r2SCAN on HSE06 geometries run on GaP, Cu substitutional on Ga, charge 0, spin 1, about C3v symmetry, nucleus: P with 1 Cu at 2.31 Å and 3 Ga at 2.34 to 2.37 Å, 2.31 Å from the atom with the most spin, mean of 3 alike (remark: sensitive to the k-mesh; the isotropic part lacks core polarization) finished: A_iso(³¹P) = 93.6 MHz, dipolar ³¹P hyperfine coupling T (A∥ = A_iso + 2T) = 33.6 MHz